First-principles data

- CdTe (F-43m), in tension along [110], other stresses relaxed: RPBE (remark: not checked against measurements) engineering tensile strain at the peak stress 27.5 %
- reaction Rh(C2H4)2(acac)(g) + 7 O2(g) → Rh(s) + 7 CO2(g) + 2 CO(g) + 15/2 H2(g), acac: acetylacetonate: optB88-vdW//rev-vdW-DF2 (remark: this method missed its lab check, putting depositions too far uphill) electronic reaction energy -24.86 eV, reaction free energy with each gas at 1 bar (200 °C) -31.15 eV, reaction free energy with each gas at 1 bar (300 °C) -32.18 eV, reaction free energy with each gas at 1 bar (400 °C) -33.23 eV
- C vacancy near the interface of SiO2 on 4H-SiC(11-20), 3.8 Å into the 4H-SiC from interface 1, at a site bonded to 4 Si: HSE06 (remark: one site in one model) net spin moment (charge state 0) 0.00 μB, shortest distance across the vacancy, Si-Si (charge state 0) 2.71 Å
- amorphous In-Ga-Zn-O (In:Ga:Zn = 1:1:4), O atom (bonded to 1 In, 1 Ga and 1 Zn; to 1 In, 2 Ga and 1 Zn without the defect; 3.97 Å from the defect) at interstitial H (charge -1; as a hydroxyl; nearest metals Ga at 2.4 Å, Zn at 2.5 Å, Zn at 2.6 Å, Ga at 2.8 Å and Ga at 3.0 Å): r²SCAN (remark: not checked against measurements; a learned potential made the glass; it may ionize in a larger cell; metals trap two of the electrons, and in HSE06 such forms are almost never as stable as charge +1; without the cell's charged background, about 0.2 eV higher per unit of positive charge; with the core hole its sign may differ) initial-state O 1s binding-energy shift (relative to its element's mean in the defect-free film) 0.17 eV, initial-state O 1s binding-energy shift (relative to the same atom without the defect) -0.09 eV
- gaseous PHF, name: fluorohydridophosphorus: binary-encounter-Bethe (BEB) theory on Hartree-Fock orbitals with an ωB97M-V threshold (remark: not checked against measurements) peak total electron-impact ionization cross section 4.53 Å², electron energy at the peak of the ionization cross section 78 eV
- HF/MgO(100) (11.4 molecules nm⁻² adsorbed on the clean surface), 1.41 nm² cell: r2SCAN+rVV10 (remark: a rebuilt layer, which a real surface needn't reach) number of broken back bonds in the cell 40
- amorphous SiO2 surface at a coverage of 4.1 Si-CH3 groups per nm², C atom (in C6H10; bonded to 2 H and 2 C; one of 2 alike) of reacted 3-hexyne (turned into C7H13 (with CH3 from the slab, on Si)), coverage 0.69 per nm²: HSE06 ΔSCF on r2SCAN+rVV10 geometries (remark: not checked against measurements; one small patch, and a learned potential made the glass; other products may be lower) core-level C 1s binding-energy shift (relative to C bonded to 2 H and 2 C in gaseous hexyne) -1.84 eV
- Ga2O3 in the amorphous state, O atom (neighbours Ga at 1.91 Å (which has 5 O), Ga at 1.93 Å (4 O), Ga at 1.94 Å (3 O); 2.9 Å from the defect) at an O vacancy holding one H (charge 0; as H on metal; the missing O was bonded to 3 Ga; nearest metals Ga at 1.7 Å, Ga at 2.0 Å, Ga at 2.2 Å, Ga at 3.0 Å and Ga at 3.4 Å): HSE06 on r2SCAN geometries (remark: a learned potential made the glass; this form is never the stable one in HSE06) net s spin on the atom (in its PAW sphere) 0.011 electrons, net p spin on the atom (in its PAW sphere) 0.041 electrons
- the reaction Al(N(CH3)2)Cl* → AlCl* + N(CH3)2* on Al/Sc-terminated Al3Sc(111): r2SCAN+rVV10//rev-vdW-DF2 (remark: the same calculation in rev-vdW-DF2 missed its lab check) activation barrier from the adsorbed reactant 0.74 eV
- a-InZnO (In:Zn = 1:3), O atom (bonded to 1 In and 3 Zn; 1.85 Å from the defect) at interstitial H (charge -1; as a hydroxyl; nearest metals Zn at 2.2 Å, Zn at 2.4 Å, Zn at 2.4 Å, In at 2.6 Å and Zn at 2.7 Å): LAK on r2SCAN geometries (remark: such values missed their lab check; a learned potential made the glass; it may ionize in a larger cell; metals trap two of the electrons, and in HSE06 such forms are almost never as stable as charge +1; includes a lasting rearrangement of the glass) quadrupole coupling C_Q of ¹⁷O 2.87 MHz
- intermediate of the gas-phase oxidative addition Ir(MeCp) + CH4 → IrH(MeCp)(CH3), triplet, with both the old and the new bonds: ωB97X-D3(BJ) C-H distance (bond that the reaction breaks) 1.14 Å, C-H Mayer bond order (bond that the reaction breaks) 0.84, Ir-C distance (bond that the reaction forms) 2.33 Å, Ir-C Mayer bond order (bond that the reaction forms) 0.29, Ir-H distance (bond that the reaction forms) 1.99 Å, Ir-H Mayer bond order (bond that the reaction forms) 0.18
- Cl-modified Cu(100) (1.0 Cl nm⁻² added to the bare surface), recoil ejection of Cl from the surface, kick along the outward normal to the Cl atom, which has 4 Cl-Cu bonds to the surface and is outermost, 1.01 nm² cell at 0 K: PBEsol on r2SCAN geometries (remark: the same calculation in r2SCAN missed its lab check on differences between elements' cohesive energies) frozen-atom removal energy (to take neutral Cl far away with every atom frozen) 3.84 eV
- adsorbed SiHF3 on the Ru/Si-terminated (110) surface of CsCl-type RuSi: RPBE//rev-vdW-DF2 (remark: the same calculation in rev-vdW-DF2 missed its lab check; a pose with a barely broken bond is lower; some starts fell apart, so it may be short-lived) adsorption energy (negative if bound) 0.10 eV, formation energy (against HF(g), SiH4(g) and H2(g)) -3.42 eV
- one Ir atom on free-standing monolayer h-BN with a 21.8° tilt boundary of pentagons and heptagons, with B-B bonds, where it lands from above, in a periodic sheet of 96 atoms: HSE06+rVV10 on r2SCAN+rVV10 geometries (remark: the cell has a second, opposite boundary) highest filled level relative to the vacuum (on the atom's side) -5.79 eV, lowest empty level relative to the vacuum (on the atom's side) -3.03 eV
- 2H-stacked WSe2 (P63/mmc) in which arsenic substitutes for 2.08% of the selenium atoms (impurity density 6.7×10²⁰ cm⁻³), bulk layered crystal, periodic array of neutral dopants, at the undoped r2SCAN+rVV10 lattice: r2SCAN on r2SCAN+rVV10 geometries (remark: the same calculation in HSE06 missed its lab check) change from spin-orbit coupling in the optical effective mass (undoped host with as many holes in rigid bands) -11 %
- gas-phase dissociation Sc(SiH3)Cl2⁺ (rearranged) → Sc(SiH3)Cl⁺ (rearranged) + Cl: ωB97M-V//ωB97X-D3(BJ) (remark: not checked against measurements; unsure, as CCSD(T) disagrees) dissociation energy at 0 K 3.99 eV
- rearranged fluorinated m-ZrO2(-111) with surface F, after HF adsorption to a coverage of 4.5 nm⁻², removal of one surface atom as H2O(g), 1.33 nm² cell: RPBE//r2SCAN+rVV10 (remark: not checked against measurements; a rebuilt layer, which a real surface needn't reach; an upper bound) removal energy (at the easiest site found, with any ligands taken from the surface) 0.38 eV
- Si_Ga with added H near the a-SiO2/a-InGaZnO4 interface, 2.5 Å into the amorphous InGaZnO4 from interface 1: HSE06 (remark: one site in one model; not checked against measurements) passivation reaction energy (negative if exothermic) exchanging atoms with H2 molecules (Fermi level at mid-gap of amorphous InGaZnO4) -1.57 eV
- amorphous In-Ga-Zn-O (In:Ga:Zn = 3:1:2), O atom (bonded to 3 In; 3.76 Å from the defect) at interstitial H (charge -1; as a hydroxyl; nearest metals Ga at 2.4 Å, In at 2.6 Å, In at 2.7 Å, Zn at 3.3 Å and In at 3.6 Å): LAK on r2SCAN geometries (remark: such values missed their lab check; a learned potential made the glass; it may ionize in a larger cell; metals trap two of the electrons, and in HSE06 such forms are almost never as stable as charge +1) quadrupole coupling C_Q of ¹⁷O 5.31 MHz
- initially bare amorphous InGaZnO4, after adsorbing 3.4 HBr per nm², reaction HBr(g) → HBr(surface, split or whole), 1.16 nm² cell: HSE06//r2SCAN+rVV10 (remark: not checked against measurements; a rebuilt layer, which a real surface needn't reach; one patch of a glass that a learned potential made) mean reaction energy (from zero up to this coverage) -2.24 eV, mean reaction energy (from 1.7 per nm² up to this coverage) -2.13 eV
- Si(100)-(2×1):H with one H bonded to each Si of every dimer, band of the rock of CH3 bonded to N (mixed with the rock of CH3 bonded to C; the higher in wavenumber of 2 such; 2 modes per cell) at the reacting site after the step Si-H* + Hf(NEtMe)4 → Si-Hf(NEtMe)3* + HNEtMe, 1.2 nm² cell: PBEsol (remark: not checked against measurements; the product may have lower forms) infrared intensity (per cell, field normal to the surface) 20 km/mol
- the gas-phase ion-pair formation e⁻ + Hnacnac → nacnac⁺ (rearranged) + H⁻ + e⁻, parent molecule: N,N'-dimethyl-2,4-pentanediimine (enamine), nacnac: the neutral radical of the N,N'-dimethyl-2,4-pentanediiminato ligand: ωB97M-V//ωB97X-D3(BJ) (remark: not checked against measurements) thermochemical threshold energy at 0 K 7.50 eV
- gaseous Si(NH2)(NMe2), name: amido(dimethylamido)silicon: ωB97M-V//ωB97X-D3(BJ) change in the cation's energy on relaxing from the neutral's geometry -0.57 eV
- gaseous Sn(OtBu)2, name: bis(tert-butoxo)tin: ωB97M-V//ωB97X-D3(BJ) (remark: not checked against measurements) vertical ionization energy 8.85 eV, adiabatic ionization energy 8.44 eV, vertical electron affinity 0.37 eV, adiabatic electron affinity 0.69 eV, anion vertical detachment energy 0.97 eV